Simulation summary

compound; symmetry; method; result
Al₂SrC₂; P3̄m1, trigonal; r2SCAN meta-GGA; "average on-site force constant of Sr 115 N/m; average on-site force constant of Al 232 N/m; average on-site force constant of C 197 N/m"
Ag₅BS₄; Pmmn, orthorhombic; r2SCAN meta-GGA; "average on-site force constant of Ag 60 N/m; average on-site force constant of B 210 N/m; average on-site force constant of S 146 N/m"